Computed values

F-43m AlP containing 7.6×10²⁰ cm⁻³ of C_Al defects (3.12% of Al sites), periodically doped with neutral impurities, r2SCAN cell parameters from before doping, excluding SOC by TASK on r²SCAN geometries (remark: not checked against measurements; other states lie between the host-like edges) => calculated ΔEg on doping (host-like band edges) -0.046 eV
Mo_i (within the layer) in free-standing single-layer MoSi2N4 by DFT-HSE06 (remark: such values missed their lab check) => (+2/+1) thermodynamic transition level above the valence band edge -0.16 eV, (+2/+1) thermodynamic transition level below the conduction band edge 2.45 eV, (+2/+1) transition level referenced to vacuum -5.96 eV
monoclinic (P21/c) Hf0.5Zr0.5O2 with Be on 3.12% of the cation sites and compensating vacancies on 1.56% of the O sites, clamped to the polar phase's (001) plane at 0% biaxial strain, in its own lowest orientation, one quasi-random Zr16Hf15BeO63 cell by r²SCAN+rVV10 => Bader charge of O (average) -1.35 e
P-4m2 phase of Si3Ge with indium substituted for 0.521% of its silicon atoms (1.9×10²⁰ dopants per cm³), chemically ordered alloy, supercell of neutral dopants, mm2 dopant site with 2 Si and 2 Ge nearest neighbors, lattice constants from undoped r2SCAN, SOC not included by LAK on r²SCAN geometries (remark: the same calculation in HSE06 missed its lab check; another form is close in energy, and other methods may prefer it; the mass is rough, as the band is strongly mixed) => hole effective mass from the plasma frequency 0.374 m_e, unscreened free-carrier plasma energy 0.833 eV
single interstitial Li atom in a-HfAl2O5, q = +1, EF = Eg/2 above the VBM, average of the lowest-energy sites of all cells by PBEsol on r²SCAN geometries (remark: not checked against measurements; a learned potential made the glass; the glass settled further in some cells) => solution energy relative to bulk Li -2.27 eV, solution energy with a gas-phase Li atom as reference -3.95 eV
non-crystalline Ga2O3, Ga atom (bonded to 4 O; 2.39 Å from the defect) at an O vacancy holding two H (charge +2; as one H on metal and a hydroxyl; the missing O was bonded to 3 Ga; nearest metals Ga at 1.7 Å, Ga at 2.1 Å, Ga at 2.9 Å, Ga at 3.3 Å and Ga at 3.4 Å) by DFT-r2SCAN (remark: not checked against measurements; a learned potential made the glass; without the cell's charged background, about 0.2 eV higher per unit of positive charge; with the core hole its sign may differ) => Ga 1s BE shift (initial state only) vs. mean Ga BE of the defect-free film 0.67 eV, Ga 1s binding energy shift in the initial-state approximation, relative to the same atom without the defect 0.65 eV
clean Rh(111), band of the antisymmetric deformation of CH3 bonded to N (the higher in wavenumber of 2 such; 2 modes per cell) at the reacting site after the step SiMe3(NMe2) → SiMe3* + NMe2*, lateral cell size 1.0 nm² by r²SCAN+rVV10 (remark: such values missed their lab check in r2SCAN+rVV10; the product may have lower forms) => harmonic vibrational frequency (intensity-weighted average) 1472 cm⁻¹, harmonic band position after H → D exchange 1059 cm⁻¹
Al(C2H5)3* → Al(C2H5)2* + C2H5* on C2H5-precovered (4.0 nm⁻²) Al/Rh-terminated RhAl(110), simulation cell of 1.01 nm² in the surface plane by RPBE//rev-vdW-DF2 (remark: the barrier may be too high, as the path starts above the reactants' lowest state; the layer rearranges into a higher form than its reference, and a lower one may exist; the saddle is mainly another motion than the bond's breaking) => apparent activation energy relative to the gas-phase reactant 2.32 eV, ΔETS relative to the clean surface (gas-phase reference for both) 2.12 eV
amorphous HfO2 with a surface OH density of 6.7 nm⁻², surface Hf atom (bonded to 7 O; 2.6 Å below the adsorbate-free surface's top heavy atom) beside intact adsorbed Ta(NMe2)5, coverage 0.84 × 10¹⁴ cm⁻² by r²SCAN on r²SCAN+rVV10 geometries (remark: one small patch, and a learned potential made the glass; a bond of the surface opens) => Hf Bader charge (ground state) 2.65 e, Bader atomic charge q(Hf) in the core-hole final state, hole charge counted 2.80 e
dissociation of adsorbed HCN into adsorbed CN and H on Ir(100) by harmonic transition-state theory on rev-vdW-DF2 (remark: this method missed its lab check on barriers) => log10 of the rate constant of the forward reaction in s⁻¹ at 200 °C 6.8, log10 of the rate constant of the forward reaction in s⁻¹ at 300 °C 7.9, log10 of the rate constant of the forward reaction in s⁻¹ at 400 °C 8.7, log10 of the site-normalized backward rate constant in s⁻¹ at unit coverages, 300 °C 6.6, log10 of the reactive sticking coefficient at 300 °C 0.0
GaAs(110) (bare), band of the Ga-N stretch of N bonded to two C and Ga (mixed with the motion of the slab's own bonds; skeletal bend at N bonded to two C and Ga; the lower in wavenumber of 2 such; one mode per cell) at the reacting site after the step SiMe3(NMe2) → SiMe3* + NMe2*, lateral cell size 1.4 nm² by r²SCAN+rVV10 (remark: not checked against measurements; the product may have lower forms) => IR intensity per cell from the dynamic dipole normal to the surface 1.0 km/mol
amorphous Ta2O5 with a surface OH density of 4.7 nm⁻², C atom (in C6H15O3Ti; bonded to 3 H and C; one of 4 alike) of the adsorbed product of the step O-Ti(OiPr)3* + H2O → O-Ti(OH)(OiPr)2* + iPrOH (earlier: Ti(OiPr)4 binds at O-H and loses OiPr as iPrOH), coverage 0.79 × 10¹⁴ cm⁻² by r²SCAN ΔSCF on r²SCAN+rVV10 geometries (remark: not checked against measurements; one small patch, and a learned potential made the glass; the surface is metastable, as it has a lower form; the product may have lower forms) => core-level C 1s binding-energy shift (relative to C bonded to 3 H and C in gaseous Ti(OiPr)4) -0.98 eV, initial-state part of the C 1s shift (relative to C bonded to 3 H and C in gaseous Ti(OiPr)4) -0.20 eV, final-state (screening) part of the C 1s shift (relative to C bonded to 3 H and C in gaseous Ti(OiPr)4) -0.78 eV
m-HfO2(010) between Mo(110) electrodes, O atom (bonded to 3 Hf at 2.06 to 2.08 Å; 2.5 Å from the defect's centre; 3.5 Å into the monoclinic HfO2(010) from the electrode's outer plane) at an O vacancy (4.0 Å into the monoclinic HfO2(010) from the electrode's outer plane) in a stack by r²SCAN ΔSCF (remark: atoms' shifts narrowly missed their lab check; one small model of the interface; the shift's zero is unsure by a few tenths of an eV) => O 1s CLS vs. the average BE 3–5.5 Å from the metal in defect-free m-HfO2(010) -0.20 eV
parallel WSi2N4 bilayer sliding from AbBcBbA BcCaCcB to AbBcBbA CaAbAaC stacking, 4 GPa pressure applied perpendicular to the layers, first letter is the lowest site, anion sites in capitals by rev-vdW-DF2 (remark: not checked against measurements; this method probably binds layers somewhat too strongly) => energy barrier to lateral sliding of the layers 25.67 meV per unit cell, sliding barrier per area ΔE/A 3.503 meV Å⁻²
α-Ge, Ti at an interstitial site, at the measured lattice, charge +2, spin 1, about C3v symmetry, nucleus: Ti with 10 Ge at 2.57 to 2.93 Å, part of the defect and with the most spin by DD-PBE0 on HSE06 geometries (remark: transition-metal guests' couplings missed their lab check; the orbital term is left out, and may be large) => A_dip(⁴⁷Ti) (A∥ = A_iso + 2A_dip) 2.36 MHz
clean (110) facet of RuAl, ordered monolayer of the amine C18H39N (R-NH2 → RNH2*, R = octadecyl), 5.32 × 10¹⁴ molecules/cm², 2 per cell by rev-vdW-DF2 (remark: this kind of calculation missed its lab check; r2SCAN+rVV10's magnetism here may be an artefact) => ML thickness (top atom of uncoated substrate to top atom of film, leaving out H) 23.0 angstrom
gas-phase dissociative electron attachment e⁻ + GaMe2(iBu) → GaMe(iBu)⁻ + CH3 by CCSD(T)//ωB97X-D3(BJ) (remark: not checked against measurements) => Eth (thermochemical, 0 K) 2.12 eV
WS2, recoiling S atom, 2H polytype, bonded to 3 W, 150-atom cell at 0 K, at r2SCAN+rVV10's lattice, kicked along [0.8 -1 0.2 -0.14], 60° from pointing at a bonded neighbour, on a line that passes 1.4 Å from the S atom 2.8 Å ahead, one trajectory after a recoil of 14.3 eV by r²SCAN molecular dynamics => E_pot(t = 3.65 fs) − E_pot(perfect crystal) 0.69 eV, E_pot(t = 6.16 fs) − E_pot(perfect crystal) 1.73 eV, E_pot(t = 8.78 fs) − E_pot(perfect crystal) 3.05 eV, E_pot(t = 11.56 fs) − E_pot(perfect crystal) 4.42 eV, E_pot(t = 17.73 fs) − E_pot(perfect crystal) 6.57 eV, E_pot(t = 26.43 fs) − E_pot(perfect crystal) 7.45 eV
elementary step CH3CH2I* ⟶ C2H5* + I* on a Ru(0001) surface precovered with 2,4-dimethylpentadienyl (C7H11) at 1.3 nm⁻², 1.59 nm² cell, dmpd: 2,4-dimethylpentadienyl by r²SCAN+rVV10//rev-vdW-DF2 (remark: the same calculation in rev-vdW-DF2 missed its lab check on clean surfaces' barriers; any barrier to entering the layer is left out; further bonds break past the saddle) => apparent activation energy relative to the gas-phase reactant -1.24 eV
α-cristobalite SiO2(101) with 4.9 single silanols per nm², reaction O-Y(C5H5)2* + O3 → O-Y(C5H5)(C5H5O3)* (oxidant's insertion; following O-H* + YCp3 → O-Y(C5H5)2* + CpH; the grafted Y is bonded to one O and one OH of the surface), 1.63 nm² cell by transition-state theory on rev-vdW-DF2//r²SCAN+rVV10 (remark: not checked against measurements; one determinant describes ozone poorly) => log10 k_ads→TS (k in s⁻¹) at 400 °C 10.6
a-In–Ga–Zn–O with cation ratio In:Ga:Zn = 1:2:1, O atom (bonded to 2 Ga and 1 Zn at 1.83 to 1.99 Å), quenched sample no. 6, free of defects by HSE06 on r²SCAN geometries (remark: such values missed their lab check; a learned potential made the glass) => oxygen-17 quadrupolar coupling C_Q -4.95 MHz
(110)Si/SiO2 structure, O atom (bonded to 2 Si at 1.62 to 1.66 Å with an angle of 136°; 3.8 Å from the defect's centre; 0.2 Å into the amorphous SiO2 from the interface) at interstitial H (charge -1; 1.3 Å into the amorphous SiO2 from the interface) in a stack by HSE06 ΔSCF (remark: atoms' shifts narrowly missed their lab check; one small model of the interface) => O 1s BE shift (reference: mean peak position inside the amorphous SiO2, defect absent) -1.33 eV
interstitial O near the interface of Al2O3 on cation-terminated In0.5Ga0.5As(001), 0.7 Å into the In0.5Ga0.5As from interface 2, the lower cation-terminated (001) face of In0.5Ga0.5As against Al2O3, bonded to 1 As + 1 In at charge +2, bonded to 1 Al + 1 Ga + 1 In at charge -2 by DFT-HSE06 (remark: one site in one model; one charge is only metastable; includes a wider rearrangement of the stack; the defect moves or rebonds away from this site; not converged with the cell's size; its depth differs with its charge; this method missed its lab check; includes rebonding) => mass-weighted atomic displacement on charge capture or emission, ΔQ (0/-1) 25.5 amu^½ Å
corundum (Al2O3), C-for-Al substitution next to a La-for-Al substitution, charge +1, atom: Al with 6 O at 1.79 to 2.25 Å, 3.1 Å from the defect by PBEsol ΔSCF on r²SCAN geometries (remark: such values missed their lab check, which had only other elements) => Al 2p binding energy shift with respect to the pristine bulk 0.62 eV